1. In2IrO6 (space group P4_2/mnm), (100) slab, top layer O, then 2 O: DFT-r2SCAN mean of the two principal surface stresses (tension positive) 0.1 N/m
2. NH4Y(C2O4)(SO4)·H2O (space group P2_1/c), F_O center, 4e site (0.18, 0.08, 0.95): DFT-HSE06 donor level (0/+) above Ev 3.72 eV, donor ionization energy (0/+) 1.51 eV, acceptor ionization energy (-/0) 4.11 eV, acceptor level (-/0) below Ec 1.12 eV
3. AgZn2AlSe4 (space group I-42m), Mn_Zn center: r2SCAN with HSE06 band edges (remark: further charges may be stable; Its formation energy is below zero at every Fermi level, so either the crystal takes up this defect in bulk, or a competing phase that would limit it isn't listed) unpaired electron number in the q = 0 state 5
4. KScO2 (space group R-3m), H_i center: DFT-HSE06 transition level (-/+) above Ev 3.91 eV, transition level (-/+) below Ec 1.46 eV